First-principles data

At the r2SCAN+rVV10 level, NbWMn4GaGe (space group R3m) shows an enthalpy of formation of -0.07 eV per atom.
At the r2SCAN meta-GGA level, Cr9Cd3TeS15 (space group Pm) shows an enthalpy of formation of -0.95 eV per atom.
According to r2SCAN+U, TiCsO2 (space group I-42d) has an enthalpy of formation of -2.52 eV per atom.
According to r2SCAN meta-GGA, In4BaNa15O9F11 (space group Cm) has an enthalpy of formation of -2.49 eV per atom.
According to r2SCAN+U, VGd2O5 (space group Pnma) has an enthalpy of formation of -3.40 eV per atom.
At the r2SCAN+rVV10 level, Ag2SnTe3 (space group C2/m) shows an enthalpy of formation of -0.14 eV per atom.
At the r2SCAN meta-GGA level, MoMn3C (space group P-4m2) shows an enthalpy of formation of 0.16 eV per atom.
According to DFT (PBEsol), Mo4Ti2HfIn2S14 (space group P312) has an enthalpy of formation of -1.04 eV per atom.
At the r2SCAN+U level, Ni3Cd4Mg14O21 (space group C2/m) shows an enthalpy of formation of -2.41 eV per atom.
At the r2SCAN+rVV10 level, ZnP (space group Pbca) (nonmagnetic calculation) shows an enthalpy of formation of -0.25 eV per atom.
At the r2SCAN meta-GGA level, BaHg2(AsO4)2 (space group P-1) shows an enthalpy of formation of -1.44 eV per atom.
According to r2SCAN meta-GGA, Nb3F2 (space group C2/m) (no spin) has an enthalpy of formation of -1.62 eV per atom.